Calculated properties

formula, space group, system, functional, remark, result
ScNbSi (scandium niobium silicide), "P4/nmm, no. 129", -, DFT-PBEsol, -, average volume per atom 18.0 A^3/atom
Fe2Ir3Zn, P4/mmm, "(110) surface, 5.7 Å film", DFT-r2SCAN, -, DOS within ~0.2 eV of EF 1.095 states/eV per atom; degree of spin polarisation around EF -25.81 %; largest local spin magnetic moment μ_spin 3.184 Bohr magnetons
intermetallic NbFeIrAl, "F4̄3m, no. 216", "(110) surface plane, 6.4 Å film", optPBE-vdW, doubtful: it includes the strain energy of another functional's geometry, surface energy σ 2.13 J m⁻²
intermetallic Mn₃Co₅Ni₂, "P4mm, no. 99", -, PET-OMat-S (machine-learned potential), not the ground state, compression modulus 102 GPa
PtBiSb, P213, "(001) surface, 6.6 Å film", GAM, doubtful: it includes the strain energy of another functional's geometry, surface energy σ 0.35 J m⁻²
NaTl₂CrCl₆ (sodium thallium chromium chloride), "P3̄m1, no. 164", "(112̄0) surface plane, 13.8 Å film", HISS, -, net magnetic moment μ 0.30 Bohr magnetons per atom
cubic TiAl₃, -, -, DFT-PBEsol, -, DOS within ~0.4 eV of EF 0.565 states/eV per atom
Sc2Se3, R-3m, "sheet, 1 layer", SevenNet-0+D3(BJ) (machine-learned potential), -, energy of cleavage 0.38 J m⁻²
Hg3Zn3SeTe5, Pm, "neutral Hg vacancy (site 2 of 3), 24-atom cell, from the pure elements", PET-MAD-S 1.6 (machine-learned potential), -, formation energy E_f 1.51 eV
Pb₄SSe₃, "P2₁/m, no. 11", "(001) surface plane, 12.1 Å film", DFT-HSE06, -, surface energy σ 0.13 J m⁻²
AgFe₂GaTe₄ (silver iron gallium telluride), "I4̄2m, no. 121", "Cu substituting for Fe, 1 in 8", DFT-HSE06, "doubtful: the k-mesh, or the interpolation on it, may be too coarse", net spin magnetic moment per cell 3.002 Bohr magnetons
MgCd₂SSe₂, "Imm2, no. 44", -, HLE17, doubtful, hole effective mass (harmonic mean over directions) 0.536 m_0
Heusler MgNi₂In, -, "(110) surface plane, 4.3 Å film", DFT (LDA), -, surface energy σ 1.51 J m⁻²
H-type La₂Si₂O₇, -, "In substituting for La (site 1 of 4), 1 in 8", DFT-HSE06, -, calculated largest Eg near the Fermi energy 5.293 eV; calculated HOMO-LUMO gap 5.293 eV
Te₂SeO₇, "Pmn2₁, no. 31", -, r2SCAN+D3(BJ), -, E_f -0.92 eV per atom
ScSbSeTe₂, "C2/m, no. 12", "neutral Te on the Se site (next to 6 Sb), 30-atom cell, from the pure elements", SevenNet-l3i5 (machine-learned potential), doubtful: it includes the strain energy of another functional's geometry, formation energy E_f 0.50 eV